{"compound": "RbSb5S8", "space_group": "Cm", "method": "r2SCAN+rVV10", "calculated smallest direct band-gap energy Eg,dir [eV]": 1.09}